With LAK on r2SCAN geometries, we obtain for an O atom (bonded to 3 Zn; to 1 In and 3 Zn without the defect; 3.39 Å from the defect) at an O vacancy with two H 4.3 Å away (charge 0; as two H on metals; the missing O was bonded to 4 In; the metals nearest to the vacant site are In at 2.2 Å, In at 2.7 Å, In at 2.7 Å, In at 2.9 Å and Zn at 3.0 Å) in amorphous In-Zn-O with In:Zn = 1:2 (remark: such values missed their lab check; a learned potential made the glass; includes a lasting rearrangement of the glass) a nuclear quadrupole coupling constant C_Q of ¹⁷O of 4.27 MHz.
Calculations on an O atom (bonded to 2 Ga and 2 Zn; 3.64 Å from the defect) at an O vacancy (charge +2; the missing O was bonded to 1 In and 3 Ga; nearest metals Ga at 2.1 Å, Ga at 2.2 Å, Ga at 2.3 Å, In at 2.5 Å and Ga at 3.1 Å) in amorphous In-Ga-Zn oxide (In:Ga:Zn = 1:4:1) with LAK on r2SCAN geometries (remark: such values missed their lab check; a learned potential made the glass; includes a lasting rearrangement of the glass) yield a nuclear quadrupole coupling constant C_Q of ¹⁷O of -2.42 MHz.
With r2SCAN meta-GGA, we obtain for an O atom (bonded to 1 In and 2 Ga; 3.79 Å from the defect) at interstitial H (charge +1; as a hydroxyl; nearest metals Ga at 2.3 Å, Ga at 2.5 Å, Ga at 2.6 Å, In at 2.8 Å and In at 2.9 Å) in amorphous In-Ga-O with In:Ga = 1:2 (remark: such values missed their lab check; a learned potential made the glass) a nuclear quadrupole coupling constant C_Q of ¹⁷O of 4.79 MHz and an asymmetry ηQ of the quadrupole coupling tensor of 0.35.
Calculations on an O atom (bonded to 3 In at 2.11 to 2.16 Å) in amorphous In-Ga-Zn oxide (In:Ga:Zn = 4:1:1) (defect-free, quenched sample 5) with r2SCAN meta-GGA (remark: such values missed their lab check; a learned potential made the glass) yield a nuclear quadrupole coupling constant C_Q of ¹⁷O of 3.08 MHz and an asymmetry ηQ of the quadrupole coupling tensor of 0.46.
With r2SCAN meta-GGA, we obtain for an O atom (bonded to 1 Ga and 2 Zn; 3.08 Å from the defect) at interstitial H (charge -1; as a hydroxyl; nearest metals Zn at 2.4 Å, Zn at 2.5 Å, Ga at 2.6 Å, Zn at 2.7 Å and Ga at 2.9 Å) in amorphous Ga-Zn-O with Ga:Zn = 1:1 (remark: such values missed their lab check; a learned potential made the glass; metals trap two of the electrons) a nuclear quadrupole coupling constant C_Q of ¹⁷O of 4.01 MHz and an asymmetry ηQ of the quadrupole coupling tensor of 0.66.
Calculations on an O atom (bonded to 2 Ga and 1 Zn; 3.55 Å from the defect) at an O vacancy holding two H (charge +2; as one H on metal and a hydroxyl; the missing O was bonded to 2 In and 2 Zn; nearest metals Zn at 1.9 Å, In at 2.2 Å, In at 2.5 Å, Zn at 2.6 Å and Ga at 3.3 Å) in amorphous multicomponent oxide with In, Ga and Zn cations in a mole ratio of 1:1:2 with HSE06 on r2SCAN geometries (remark: such values missed their lab check; a learned potential made the glass) yield a nuclear quadrupole coupling constant C_Q of ¹⁷O of 4.88 MHz.
With r2SCAN meta-GGA, we obtain for an O atom (bonded to 2 In and 1 Ga at 1.87 to 2.16 Å) in amorphous multicomponent oxide with In, Ga and Zn cations in a mole ratio of 5:1:3 (sample 6, generated by quenching, no defect introduced) (remark: such values missed their lab check; a learned potential made the glass) a nuclear quadrupole coupling constant C_Q of ¹⁷O of 5.49 MHz and an asymmetry ηQ of the quadrupole coupling tensor of 0.32.
Calculations on an O atom (bonded to 1 In, 1 Ga and 1 Zn; to 2 In, 1 Ga and 1 Zn without the defect; 2.86 Å from the defect) at interstitial H (charge -1; as a hydroxyl; nearest metals Ga at 2.7 Å, Zn at 2.7 Å, In at 2.8 Å, In at 3.0 Å and In at 3.2 Å) in amorphous multicomponent oxide with In, Ga and Zn cations in a mole ratio of 10:1:1 with HSE06 on r2SCAN geometries (remark: such values missed their lab check; a learned potential made the glass; it may ionize in a larger cell; metals trap two of the electrons, and in HSE06 such forms are almost never as stable as charge +1; includes a lasting rearrangement of the glass) yield a nuclear quadrupole coupling constant C_Q of ¹⁷O of 4.90 MHz.
With LAK on r2SCAN geometries, we obtain for an O atom (bonded to 1 Ga and 2 Zn; to 1 Ga and 3 Zn without the defect; 3.25 Å from the defect) at an O vacancy (charge +2; the missing O was bonded to 1 In, 1 Ga and 1 Zn; nearest metals Ga at 1.9 Å, Zn at 2.0 Å, In at 2.6 Å, Ga at 3.3 Å and Ga at 3.3 Å) in amorphous multicomponent oxide with In, Ga and Zn cations in a mole ratio of 2:1:2 (remark: such values missed their lab check; a learned potential made the glass; includes a lasting rearrangement of the glass) a nuclear quadrupole coupling constant C_Q of ¹⁷O of -3.91 MHz.
With LAK on r2SCAN geometries, we obtain for an O atom (bonded to 1 In and 2 Ga; 3.55 Å from the defect) at interstitial H (charge +1; as a hydroxyl; nearest metals Ga at 2.5 Å, In at 2.6 Å, Ga at 2.6 Å, Ga at 2.7 Å and In at 2.8 Å) in amorphous In-Ga-O with In:Ga = 1:5 (remark: such values missed their lab check; a learned potential made the glass) a nuclear quadrupole coupling constant C_Q of ¹⁷O of 4.62 MHz.
With r2SCAN meta-GGA, we obtain for an O atom (bonded to 1 In and 3 Zn at 2.01 to 2.18 Å) in amorphous In-Zn-O with In:Zn = 1:3 (sample 5, generated by quenching, no defect introduced) (remark: such values missed their lab check; a learned potential made the glass) a nuclear quadrupole coupling constant C_Q of ¹⁷O of -2.93 MHz and an asymmetry ηQ of the quadrupole coupling tensor of 0.50.
Calculations on an O atom (bonded to 3 Ga and 1 Zn; to 3 Ga without the defect; 3.63 Å from the defect) at an O vacancy (charge +2; the missing O was bonded to 3 Ga; nearest metals Ga at 1.8 Å, Ga at 1.9 Å, Ga at 2.6 Å, Ga at 3.2 Å and Ga at 3.3 Å) in amorphous Ga-Zn-O with Ga:Zn = 5:1 with HSE06 on r2SCAN geometries (remark: such values missed their lab check; a learned potential made the glass; includes a lasting rearrangement of the glass) yield a nuclear quadrupole coupling constant C_Q of ¹⁷O of 2.30 MHz.
With LAK on r2SCAN geometries, we obtain for an O atom (bonded to 2 In and 1 Zn; to 3 In without the defect; 3.32 Å from the defect) at an O vacancy (charge 0; the missing O was bonded to 4 In; nearest metals In at 1.7 Å, In at 2.1 Å, In at 2.1 Å, In at 2.3 Å and Ga at 3.3 Å) in amorphous In-Ga-Zn oxide (In:Ga:Zn = 3:2:1) (remark: such values missed their lab check; a learned potential made the glass) a nuclear quadrupole coupling constant C_Q of ¹⁷O of 4.97 MHz.
Calculations on an O atom (bonded to 2 In and 1 Ga at 1.85 to 2.16 Å) in amorphous In-Ga-O with In:Ga = 3:1 (sample 6, generated by quenching, no defect introduced) with r2SCAN meta-GGA (remark: such values missed their lab check; a learned potential made the glass) yield a nuclear quadrupole coupling constant C_Q of ¹⁷O of 5.06 MHz and an asymmetry ηQ of the quadrupole coupling tensor of 0.18.
With r2SCAN meta-GGA, we obtain for an O atom (bonded to 4 Ga at 1.89 to 2.30 Å) in Ga₂O₃ in the amorphous state (sample 7, generated by quenching, no defect introduced) (remark: such values missed their lab check; a learned potential made the glass) a nuclear quadrupole coupling constant C_Q of ¹⁷O of 2.86 MHz and an asymmetry ηQ of the quadrupole coupling tensor of 0.70.
With r2SCAN meta-GGA, we obtain for an O atom (bonded to 3 In and 1 Zn; 2.89 Å from the defect) at an O vacancy with one H 3.7 Å away (charge -1; as H on metal; the missing O was bonded to 3 In; the metals nearest to the vacant site are In at 1.9 Å, In at 2.0 Å, In at 2.4 Å, In at 2.7 Å and Zn at 4.0 Å) in amorphous In-Zn-O with In:Zn = 5:1 (remark: such values missed their lab check; a learned potential made the glass; the structure isn't a minimum in HSE06; it may ionize in a larger cell; metals trap two of the electrons, and in HSE06 such forms are almost never as stable as charge +1) a nuclear quadrupole coupling constant C_Q of ¹⁷O of 1.21 MHz and an asymmetry ηQ of the quadrupole coupling tensor of 0.85.
With r2SCAN meta-GGA, we obtain for an O atom (bonded to 2 Ga and 1 Zn; 3.83 Å from the defect) at an O vacancy (charge +2; the missing O was bonded to 4 Zn; nearest metals Zn at 2.2 Å, Zn at 2.6 Å, Zn at 2.8 Å, Ga at 3.1 Å and Zn at 3.3 Å) in amorphous Ga-Zn oxide (Ga:Zn = 1:2) (remark: such values missed their lab check; a learned potential made the glass; includes a lasting rearrangement of the glass) a nuclear quadrupole coupling constant C_Q of ¹⁷O of 4.95 MHz and an asymmetry ηQ of the quadrupole coupling tensor of 0.36.
Calculations on an O atom (bonded to 1 In and 2 Ga; 3.93 Å from the defect) at an O vacancy (charge +2; the missing O was bonded to 3 In; nearest metals In at 2.2 Å, In at 2.4 Å, In at 2.7 Å, Ga at 2.8 Å and Zn at 3.3 Å) in amorphous In-Ga-Zn oxide (In:Ga:Zn = 2:3:1) with LAK on r2SCAN geometries (remark: such values missed their lab check; a learned potential made the glass; the sign means little, as η is near 1) yield a nuclear quadrupole coupling constant C_Q of ¹⁷O of -5.47 MHz.
Calculations on an O atom (bonded to 2 In and 1 Ga; 3.51 Å from the defect) at an O vacancy with one H 3.6 Å away (charge -1; as H on metal; the missing O was bonded to 1 In, 2 Ga and 1 Zn; the metals nearest to the vacant site are Ga at 1.3 Å, In at 1.7 Å, Zn at 2.7 Å, Ga at 3.1 Å and Zn at 3.3 Å) in amorphous In-Ga-Zn oxide (In:Ga:Zn = 2:1:3) with LAK on r2SCAN geometries (remark: such values missed their lab check; a learned potential made the glass; metals trap two of the electrons, and in HSE06 such forms are almost never as stable as charge +1) yield a nuclear quadrupole coupling constant C_Q of ¹⁷O of 3.87 MHz.
Calculations on an O atom (bonded to 2 In and 1 Ga; 3.77 Å from the defect) at an O vacancy holding one H (charge +1; as H on metal; the missing O was bonded to 4 In; nearest metals In at 2.0 Å, In at 2.2 Å, In at 2.3 Å, In at 2.6 Å and In at 3.6 Å) in amorphous In-Ga-O with In:Ga = 2:1 with r2SCAN meta-GGA (remark: such values missed their lab check; a learned potential made the glass) yield a nuclear quadrupole coupling constant C_Q of ¹⁷O of -3.30 MHz and an asymmetry ηQ of the quadrupole coupling tensor of 0.65.
Calculations on an O atom (bonded to 2 In and 1 Ga; 3.58 Å from the defect) at an O vacancy (charge +2; the missing O was bonded to 3 In and 1 Zn; nearest metals Zn at 2.1 Å, In at 2.3 Å, In at 2.4 Å, In at 2.6 Å and Ga at 3.8 Å) in amorphous multicomponent oxide with In, Ga and Zn cations in a mole ratio of 3:1:1 with LAK on r2SCAN geometries (remark: such values missed their lab check; a learned potential made the glass) yield a nuclear quadrupole coupling constant C_Q of ¹⁷O of 4.70 MHz.
Calculations on an O atom (bonded to 3 In and 1 Zn; 2.70 Å from the defect) at an O vacancy with one H 2.7 Å away (charge -1; as H on metal; the missing O was bonded to 1 In and 3 Zn; the metals nearest to the vacant site are In at 1.4 Å, Zn at 2.2 Å, Zn at 2.4 Å, Zn at 3.0 Å and In at 3.2 Å) in InGaZnO₄ in the amorphous state with HSE06 on r2SCAN geometries (remark: such values missed their lab check; a learned potential made the glass; metals trap two of the electrons, and in HSE06 such forms are almost never as stable as charge +1; includes a lasting rearrangement of the glass) yield a nuclear quadrupole coupling constant C_Q of ¹⁷O of 2.90 MHz.
With HSE06 on r2SCAN geometries, we obtain for an O atom (bonded to 4 Zn; 2.69 Å from the defect) at two interstitial H from a split H2 (charge 0; as one H on metal and a hydroxyl; the metals nearest to either H are Zn at 1.7 Å, Zn at 1.7 Å, Zn at 2.3 Å, Zn at 2.4 Å and Zn at 2.6 Å) in amorphous In-Zn-O with In:Zn = 1:5 (remark: such values missed their lab check; a learned potential made the glass) a nuclear quadrupole coupling constant C_Q of ¹⁷O of 2.64 MHz.
Calculations on an O atom (bonded to 1 In and 2 Ga; 3.74 Å from the defect) at interstitial H (charge +1; as a hydroxyl; nearest metals Ga at 2.4 Å, Ga at 2.5 Å, In at 2.6 Å, In at 2.6 Å and In at 2.7 Å) in amorphous In-Ga oxide (In:Ga = 1:1) with HSE06 on r2SCAN geometries (remark: such values missed their lab check; a learned potential made the glass) yield a nuclear quadrupole coupling constant C_Q of ¹⁷O of 5.73 MHz.
With LAK on r2SCAN geometries, we obtain for an O atom (bonded to 2 In and 1 Ga; 2.62 Å from the defect) at an O vacancy with one H 2.3 Å away (charge -1; as H on metal; the missing O was bonded to 1 In and 2 Ga; the metals nearest to the vacant site are Ga at 1.7 Å, In at 1.7 Å, Ga at 2.2 Å, Zn at 3.2 Å and In at 3.2 Å) in amorphous multicomponent oxide with In, Ga and Zn cations in a mole ratio of 2:1:1 (remark: such values missed their lab check; a learned potential made the glass; it may ionize in a larger cell; metals trap two of the electrons, and in HSE06 such forms are almost never as stable as charge +1) a nuclear quadrupole coupling constant C_Q of ¹⁷O of 5.02 MHz.
Calculations on an O atom (bonded to 4 Zn; 3.34 Å from the defect) at an O vacancy (charge +2; the missing O was bonded to 1 Ga and 3 Zn; nearest metals Zn at 1.8 Å, Zn at 2.1 Å, Zn at 2.3 Å, Ga at 2.5 Å and Zn at 3.2 Å) in amorphous Ga-Zn oxide (Ga:Zn = 1:5) with r2SCAN meta-GGA (remark: such values missed their lab check; a learned potential made the glass) yield a nuclear quadrupole coupling constant C_Q of ¹⁷O of -1.68 MHz and an asymmetry ηQ of the quadrupole coupling tensor of 0.64.
Calculations on an O atom (bonded to 1 In, 1 Ga and 1 Zn; 3.66 Å from the defect) at interstitial H (charge -1; as a hydroxyl; nearest metals Ga at 2.4 Å, Zn at 2.6 Å, In at 3.0 Å, Ga at 3.1 Å and Ga at 3.5 Å) in amorphous multicomponent oxide with In, Ga and Zn cations in a mole ratio of 1:2:1 with HSE06 on r2SCAN geometries (remark: such values missed their lab check; a learned potential made the glass; it may ionize in a larger cell; metals trap two of the electrons, and in HSE06 such forms are almost never as stable as charge +1) yield a nuclear quadrupole coupling constant C_Q of ¹⁷O of 4.92 MHz.
Calculations on an O atom (bonded to 2 Ga and 2 Zn; 3.01 Å from the defect) at an O vacancy (charge 0; the missing O was bonded to 2 Ga and 1 Zn; nearest metals Ga at 1.5 Å, Ga at 1.6 Å, Zn at 1.9 Å, Ga at 3.5 Å and Zn at 3.5 Å) in amorphous multicomponent oxide with In, Ga and Zn cations in a mole ratio of 1:3:2 with r2SCAN meta-GGA (remark: such values missed their lab check; a learned potential made the glass; the sign means little, as η is near 1) yield a nuclear quadrupole coupling constant C_Q of ¹⁷O of -2.39 MHz and an asymmetry ηQ of the quadrupole coupling tensor of 0.92.
With r2SCAN meta-GGA, we obtain for an O atom (bonded to 2 Ga and 1 Zn at 1.81 to 1.92 Å) in amorphous Ga-Zn-O with Ga:Zn = 2:1 (sample 5, generated by quenching, no defect introduced) (remark: such values missed their lab check; a learned potential made the glass) a nuclear quadrupole coupling constant C_Q of ¹⁷O of 5.30 MHz and an asymmetry ηQ of the quadrupole coupling tensor of 0.41.
With LAK on r2SCAN geometries, we obtain for an O atom (bonded to 1 In and 4 Zn; to 1 In and 3 Zn without the defect; 3.00 Å from the defect) at interstitial H (charge -1; as H on metal; nearest metals Zn at 1.8 Å, Ga at 1.8 Å, Zn at 2.2 Å, Zn at 2.5 Å and Zn at 2.7 Å) in amorphous In-Ga-Zn oxide (In:Ga:Zn = 1:1:4) (remark: such values missed their lab check; a learned potential made the glass; usually not the lowest form at this charge) a nuclear quadrupole coupling constant C_Q of ¹⁷O of -2.74 MHz.